Calculated properties

At the r2SCAN level, Y2GaP [#63] shows a mean Bader charge on yttrium atoms of 1.72 e, a mean Bader charge on gallium atoms of -1.45 e and a mean Bader charge on phosphorus atoms of -2.00 e.